{"compound": "Ni4IrZn3", "space_group": "Pmma", "method": "r²SCAN", "ε″ (interband, 0.5 eV)": 116, "ε″ (interband, 0.75 eV)": 82, "ε″ (interband, 1 eV)": 55, "ε″ (interband, 1.25 eV)": 47, "ε″ (interband, 1.5 eV)": 38, "ε″ (interband, 2 eV)": 22}
{"compound": "In-Sn-Bi compound In6SnBi", "space_group": "P4/mmm, tetragonal", "method": "r²SCAN", "ε″ (interband, 3 eV)": 8.2, "ε″ (interband, 5 eV)": 1.6}
{"compound": "La-In-Ga compound LaInGa", "space_group": "Imma, orthorhombic", "method": "r²SCAN", "ε″ (interband, 0.5 eV)": 13, "ε″ (interband, 0.75 eV)": 11, "ε″ (interband, 1 eV)": 17, "ε″ (interband, 1.25 eV)": 28, "ε″ (interband, 1.5 eV)": 26, "ε″ (interband, 2 eV)": 14}
{"compound": "Hf-Ti-Pd-Al compound HfTiPd4Al2", "space_group": "P-6m2, hexagonal", "method": "r²SCAN", "ε″ (interband, 0.5 eV)": 23, "ε″ (interband, 0.75 eV)": 28, "ε″ (interband, 1 eV)": 21, "ε″ (interband, 1.25 eV)": 16, "ε″ (interband, 1.5 eV)": 22, "ε″ (interband, 2 eV)": 19}
{"compound": "Ta-Pd-Ag compound Ta3PdAg", "space_group": "I4mm, tetragonal", "method": "r²SCAN", "ε″ (interband, 0.5 eV)": 78, "ε″ (interband, 0.75 eV)": 43, "ε″ (interband, 1 eV)": 31, "ε″ (interband, 1.25 eV)": 29, "ε″ (interband, 1.5 eV)": 20, "ε″ (interband, 2 eV)": 24}
{"compound": "Ni-Rh-Pt compound NiRhPt2", "space_group": "I4/mmm, tetragonal", "method": "r²SCAN", "ε″ (interband, 0.5 eV)": 122, "ε″ (interband, 0.75 eV)": 91, "ε″ (interband, 1 eV)": 72, "ε″ (interband, 1.25 eV)": 58, "ε″ (interband, 1.5 eV)": 45, "ε″ (interband, 2 eV)": 31}
{"compound": "LaYPdAg", "space_group": "F-43m", "method": "r²SCAN", "ε″ (interband, 0.5 eV)": 80, "ε″ (interband, 0.75 eV)": 26, "ε″ (interband, 1 eV)": 17, "ε″ (interband, 1.25 eV)": 12, "ε″ (interband, 1.5 eV)": 7.3, "ε″ (interband, 2 eV)": 12}
{"compound": "Zr3Al3N (zirconium aluminum nitride)", "space_group": "Fd-3m, cubic", "method": "r²SCAN", "ε″ (interband, 0.5 eV)": 62, "ε″ (interband, 0.75 eV)": 39, "ε″ (interband, 1 eV)": 44, "ε″ (interband, 1.25 eV)": 31, "ε″ (interband, 1.5 eV)": 18, "ε″ (interband, 2 eV)": 16}
{"compound": "Sc-Zr-Ga compound Sc2ZrGa9", "space_group": "P4/mmm, tetragonal", "method": "r²SCAN", "ε″ (interband, 3 eV)": 16, "ε″ (interband, 5 eV)": 11}
{"compound": "La3Pd2Zn2Si4 (lanthanum palladium zinc silicide)", "space_group": "Immm, orthorhombic", "method": "r²SCAN", "ε″ (interband, 3 eV)": 8.9, "ε″ (interband, 5 eV)": 8.2}
{"compound": "Sc-Hf-Cu-Ga compound ScHfCuGa", "space_group": "F-43m, cubic", "method": "r²SCAN", "ε″ (interband, 0.5 eV)": 27, "ε″ (interband, 0.75 eV)": 44, "ε″ (interband, 1 eV)": 33, "ε″ (interband, 1.25 eV)": 29, "ε″ (interband, 1.5 eV)": 22, "ε″ (interband, 2 eV)": 19}
{"compound": "LaPdGe (lanthanum palladium germanide)", "space_group": "P-6m2, hexagonal", "method": "r²SCAN", "ε″ (interband, 0.5 eV)": 54, "ε″ (interband, 0.75 eV)": 23, "ε″ (interband, 1 eV)": 27, "ε″ (interband, 1.25 eV)": 27, "ε″ (interband, 1.5 eV)": 22, "ε″ (interband, 2 eV)": 10}